Relaxed structures from a DFT study of Ga on In's site next to a vacancy of In in In2O3 (Ia-3)

They can include metastable forms and reference structures, such as a clean host or a free molecule. Learned potentials proposed many of the starting structures, and made any amorphous part.

A periodic cell (GaIn62O96, charge -3), relaxed in HSE06:
159
Lattice="0 -10.157 -10.157 0 -10.157 10.157 -10.157 0 10.157" pbc="T T T"
In -2.191 -10.147 -7.615
In 0.001 -7.607 -7.265
O -0.985 -11.565 -6.423
O -1.429 -8.801 -6.043
In -2.538 -12.34 -5.075
O -1.429 -13.888 -4.109
O -3.654 -8.791 -4.118
O -4.114 -11.566 -3.758
O -1.359 -11.115 -3.66
O -0.969 -6.465 -3.742
In -0.003 -12.703 -2.881
In -2.19 -5.034 -2.573
In -2.197 -15.238 -2.549
In -2.894 -10.147 -2.543
In -5.078 -12.695 -2.212
In -0.003 -7.609 -2.206
O -3.747 -14.258 -1.513
O -6.41 -11.133 -1.516
O -1.341 -9.18 -1.426
O -0.975 -13.817 -1.339
O -4.115 -8.734 -1.345
O -0.966 -3.652 -1.342
O -1.413 -16.587 -0.979
O -3.643 -11.494 -0.998
O -1.422 -6.421 -0.977
In -5.054 -15.209 0.014
In 0 -15.233 0.008
In -2.562 -13.045 0.017
In -7.593 -12.347 0.013
In -10.154 -10.16 0.005
In -5.093 -10.185 0.012
In -0.001 -10.156 0.006
In -2.539 -7.977 0.007
In -5.079 -5.082 0.009
In -2.539 -2.89 0.004
O -3.659 -16.622 0.961
O -1.414 -11.496 0.968
O -6.489 -8.764 0.966
O -3.652 -6.43 0.972
O -1.444 -1.345 0.973
O -4.021 -13.885 1.246
O -6.136 -11.497 1.238
O -0.972 -18.888 1.341
O -1.279 -14.265 1.441
O -8.873 -11.125 1.44
O -3.719 -9.204 1.43
O -0.969 -8.748 1.351
O -6.413 -6.027 1.433
O -1.353 -4.115 1.414
O -4.107 -3.66 1.356
In -5.079 -7.637 2.192
In -0.005 -2.538 2.187
In -2.885 -5.084 2.543
In -2.925 -15.074 2.592
In -7.221 -10.248 2.553
In -2.206 -10.211 2.58
In 0.001 -7.625 2.887
In -5.074 -2.537 2.892
O -1.339 -16.191 3.641
O -8.814 -9.174 3.636
O -4.105 -16.603 3.728
O -9.249 -13.813 3.722
O -6.014 -8.736 3.735
O -4.106 -6.498 3.727
O -1.36 -6.048 3.662
O -6.405 -4.105 3.656
O -3.738 -0.966 3.655
O -6.569 -14.45 3.843
O -0.942 -11.656 3.764
O -3.474 -11.033 3.962
O -1.379 -8.795 4.108
O -8.73 -6.415 4.117
O -3.651 -3.73 4.112
O -3.405 -13.908 4.317
O -6.688 -11.342 4.269
In -7.58 -13.036 5.033
Ga -2.59 -12.351 5.05
In -7.59 -7.995 5.047
In -5.076 -20.295 5.073
In -2.554 -17.382 5.052
In -10.156 -15.23 5.074
In -0.032 -15.189 5.058
In -5.022 -15.095 5.057
In -5.067 -10.275 5.052
In -10.139 -10.158 5.066
In -0.018 -10.19 5.059
In -2.544 -7.302 5.078
In -5.073 -5.091 5.076
In -7.612 -2.887 5.083
O -1.415 -13.793 6.044
O -6.499 -6.431 6.038
O -6.488 -16.585 6.077
O -8.79 -11.521 6.085
O -3.669 -8.818 6.071
O -4.032 -11.678 6.441
O -1.382 -11.15 6.429
O -9.186 -8.729 6.415
O -0.972 -6.5 6.423
O -6.044 -3.663 6.4
O -6.422 -19.335 6.479
O -3.731 -16.189 6.508
O -8.823 -14.271 6.5
O -6.054 -13.798 6.479
O -6.416 -9.197 6.511
O -3.73 -6.065 6.481
O -8.812 -4.109 6.497
In -5.075 -17.749 7.264
In -0.021 -12.672 7.251
In -5.081 -7.643 7.265
In -7.266 -15.231 7.599
In -7.963 -10.168 7.601
In -2.881 -10.188 7.579
In -7.266 -5.082 7.611
In -10.156 -17.78 7.96
In -5.061 -12.702 7.975
O -8.808 -16.202 8.739
O -6.423 -11.127 8.743
O -1.346 -9.205 8.728
O -8.811 -6.054 8.729
O -6.042 -16.646 8.824
O -3.723 -14.276 8.761
O -9.189 -11.579 8.829
O -4.104 -8.757 8.812
O -6.038 -6.5 8.802
O -9.191 -1.418 8.807
O -8.737 -18.968 9.182
O -6.491 -13.891 9.21
O -3.657 -11.504 9.204
O -8.736 -8.812 9.181
O -6.509 -3.742 9.16
In -7.611 -17.425 10.16
In -7.612 -12.35 10.16
In -5.072 -10.155 10.159
In -2.546 -7.968 10.154
In -7.606 -7.268 10.15
In -10.153 -5.08 10.153
O -8.711 -13.892 11.13
O -6.495 -8.814 11.124
O -8.742 -3.742 11.115
O -9.18 -16.658 11.499
O -6.04 -11.577 11.508
O -9.187 -6.502 11.501
O -8.8 -11.124 11.579
O -3.738 -9.206 11.588
O -6.432 -6.056 11.554
In -5.059 -7.58 12.349
In -10.152 -12.7 12.359
In -7.956 -15.241 12.704
In -7.261 -10.146 12.695
In -7.948 -5.073 12.71
O -8.794 -9.201 13.82
O -9.149 -13.819 13.889
O -6.034 -8.719 13.88
O -6.495 -11.497 14.266
O -8.782 -6.454 14.273
In -7.612 -7.94 15.241
O -8.73 -11.502 16.198
O -9.194 -8.749 16.577
In -7.962 -10.159 17.76
